First-principles data

We ran r2SCAN on SrAl4Sb2O12 (I4/m) and found that its elastic modulus c<sub>11</sub> is 201 GPa, its elastic modulus c<sub>12</sub> is 150 GPa, its elastic modulus c<sub>13</sub> is 88.4 GPa, its elastic modulus c<sub>33</sub> is 392 GPa, its elastic modulus c<sub>44</sub> is 98.0 GPa and its elastic modulus c<sub>66</sub> is 71.6 GPa.
We ran r2SCAN on NiLa<sub>3</sub>Ca (C2/m, No. 12) and found that its Ca-3d N(E<sub>F</sub>) per eV per Ca atom is 0.44, its La-5d N(E<sub>F</sub>) per eV per La atom is 0.92, its La-4f N(E<sub>F</sub>) per eV per La atom is 0.081 and its Ni-3d N(E<sub>F</sub>) per eV per Ni atom is 0.22.
We ran r2SCAN on ScLa<sub>2</sub>BaO<sub>5</sub> (Immm, No. 71) and found that its volume-specific absorption cross-section σ<sub>abs</sub>/V of a small sphere in H₂O (400–700 nm) is 7.8 μm²/μm³ and its volume-specific absorption cross-section σ<sub>abs</sub>/V of a small sphere in H₂O (700–1350 nm) is 10 μm²/μm³.
When NaRuBr6 (P42/m) is calculated with r2SCAN+rVV10 shifted to the HSE06 gap, the real part of the refractive index at 589 nm with the electric field perpendicular to c is 1.51 and the c-axis refractive index at 589 nm is 1.35.
When C8H8ClN3O5Ru (P-1) is calculated with HSE06, the computed direct gap E<sub>g</sub>^dir is 3.46 eV and the bandgap calculated with spin–orbit coupling (SOC) is 3.36 eV.
We ran r2SCAN on CuNi<sub>14</sub>Mg (Amm2, No. 38) and found that its net magnetization is 0.56 μB per atom.
We ran r2SCAN+U shifted to the HSE06 gap on Co3OF5 (P21) and found that its computed onset–gap separation (E<sub>onset</sub> − E<sub>gap</sub>) is 0.01 eV, its direct-transition absorption onset at α = 10 × 10⁴ cm⁻¹ is 3.03 eV, its α<sub>direct</sub> at λ = 589 nm is 0.00 per μm and its theoretical maximum power conversion efficiency of a 0.5 μm thick solar cell from direct absorption is 7.7 %.
We ran r2SCAN+rVV10 on C<sub>11</sub>H<sub>15</sub>ClN<sub>2</sub>O<sub>3</sub>S (P-1, No. 2) and found that its atomic volume is 9.4 Å3/atom.
We ran r2SCAN+rVV10 shifted to the HSE06 gap on Ga<sub>2</sub>CuAsTe<sub>2</sub> (I-4m2, No. 119) and found that its n(0) is 3.29, its electronic dielectric constant is 10.8, its n(589 nm) is 3.80, its long-wavelength birefringence is 0.119, its optical birefringence at 589 nm is 0.553 and its direct-transition absorption onset at α = 1 × 10⁴ cm⁻¹ is 1.00 eV.
We ran r2SCAN on RhMg<sub>3</sub>Sc<sub>4</sub> (P4/mmm, No. 123) and found that its Sc-3d N(E<sub>F</sub>) per eV per Sc atom is 1.05 and its Rh-4d N(E<sub>F</sub>) per eV per Rh atom is 0.58.
We ran r2SCAN on MnMoW<sub>2</sub>B<sub>4</sub> (Pmm2, No. 25) and found that its size of the spin moment per manganese atom with spin-orbit interaction included is 2.50 μB and its total spin moment M<sub>spin</sub> with spin–orbit coupling (SOC) is 2.61 μB per formula unit.
We ran r2SCAN+U+rVV10 shifted to the HSE06 gap on Cr<sub>3</sub>O<sub>8</sub> (C2/m, No. 12) and found that its principal refractive index at 589 nm (21° from a) is 2.49, its refractive index at 589 nm at 43° to the c axis is 3.11 and its principal refractive index at 589 nm (37° from b) is 3.20.
When InCa<sub>2</sub>NaF<sub>8</sub> (Pmmm, No. 47) is calculated with r2SCAN shifted to the HSE06 gap, the direct-transition absorption onset at α = 1 × 10⁴ cm⁻¹ is 7.14 eV, the computed onset–gap separation (E<sub>onset</sub> − E<sub>gap</sub>) is 0.97 eV, the direct-transition absorption onset at α = 10 × 10⁴ cm⁻¹ is 7.95 eV, the α<sub>direct</sub> at λ = 589 nm is 0.00 per μm and the theoretical maximum power conversion efficiency of a 0.5 μm thick solar cell from direct absorption is 0.0 %.
When V2Mo4Ge3C3 (C2/c) is calculated with r2SCAN, the worst-axis ρ<sub>0λ</sub> is 18.1 ×10⁻¹⁶ Ω m².
We ran r2SCAN on Pt<sub>6</sub>Ba<sub>2</sub>BSb (R-3m, No. 166) and found that its Ba-5d N(E<sub>F</sub>) per eV per Ba atom is 0.27, its Pt-5d N(E<sub>F</sub>) per eV per Pt atom is 0.40, its B-2p N(E<sub>F</sub>) per eV per B atom is 0.18, its Sb-5s N(E<sub>F</sub>) per eV per Sb atom is 0.019 and its Sb-5p N(E<sub>F</sub>) per eV per Sb atom is 0.43.
When AlBeNa<sub>3</sub>Si<sub>2</sub>O<sub>8</sub> (P2<sub>1</sub>2<sub>1</sub>2, No. 18) is calculated with r2SCAN, the abs(C<sub>Q</sub>) for Al is 1.18 MHz, the highest NQR transition frequency for Al is 0.354 MHz, the V<sub>zz</sub>(Si) is 1.85 ×10²¹ V/m² and the asymmetry parameter η of the Si EFG tensor is 0.91.
When InFe<sub>4</sub>Ti<sub>5</sub> (P4/mmm, No. 123) is calculated with r2SCAN, the net magnetization is 0.17 μB per atom.
We ran r2SCAN on MnMg<sub>2</sub>Lu<sub>3</sub>S<sub>8</sub> (R-3m, No. 166) and found that its Lu-5d N(E<sub>F</sub>) per eV per Lu atom is 0.033, its Lu-4f N(E<sub>F</sub>) per eV per Lu atom is 0.002, its Mn-3d N(E<sub>F</sub>) per eV per Mn atom is 0.78 and its S-3p N(E<sub>F</sub>) per eV per S atom is 0.22.
When Ag2PbThBr8 (P-1) is calculated with r2SCAN+rVV10, the mean Ag Bader volume is 23.4 Å³, the mean Pb Bader volume is 25.5 Å³, the mean Th Bader volume is 21.3 Å³ and the mean Br Bader volume is 36.7 Å³.
We ran r2SCAN on Ga<sub>3</sub>RhRu<sub>2</sub> (Cmmm, No. 65) and found that its worst-axis ρ<sub>0λ</sub> is 11.9 ×10⁻¹⁶ Ω m².
When EuRa<sub>2</sub>TeO<sub>6</sub> (Fm-3m, No. 225) is calculated with r2SCAN, the 5d-projected electron count per Eu site in the occupied bands is 1.0, the Eu 5d-band center vs. E<sub>F</sub> (occupied states) is -5.77 eV, the 4f-projected electron count per Eu site in the occupied bands is 6.7, the Eu 4f-band center vs. E<sub>F</sub> (occupied states) is -0.18 eV, the 5s-projected electron count per Te site in the occupied bands is 0.8 and the Te 5s-band center vs. E<sub>F</sub> (occupied states) is -12.36 eV.
When Zr3Co2Ge4 (C2/m) is calculated with r2SCAN, the nearest-neighbour Co–Ge distance is 2.31 Å, the nearest-neighbour Zr–Co distance is 2.75 Å and the nearest-neighbour Zr–Ge distance is 2.80 Å.
We ran r2SCAN+rVV10 on Bi<sub>2</sub>Pd<sub>2</sub>Sr (P4/nmm, No. 129) and found that its volumetric mass density is 9.48 g cm⁻³.
We ran r2SCAN+rVV10 on C<sub>17</sub>H<sub>13</sub>BrN<sub>4</sub>O<sub>2</sub> (P-1, No. 2) and found that its V<sub>zz</sub>(Br) is 73.7 ×10²¹ V/m², its asymmetry parameter η of the Br EFG tensor is 0.16, its abs(C<sub>Q</sub>) for Br is 550 MHz and its highest NQR transition frequency for Br is 276 MHz.